Simulation summary

optPBE-vdW run on Y2Ru2O7 in Fd-3m, -1% biaxial strain in the (001) plane finished: net magnetization = 0.08 μB/atom
PET-OMAD-S (machine-learned potential) run on BaCu₂GeS₄ in No. 23 finished: formation enthalpy = -0.80 eV/atom
LDA run on ZrCu₄Cd in No. 216, lattice fixed to that of ZrCu₄Zn finished: density of states within about 0.2 eV of the Fermi energy = 0.199 states/eV per atom
PBEsol+D3(BJ) run on AlAsSiS in No. 156 finished: calculated energy gap = 0.48 eV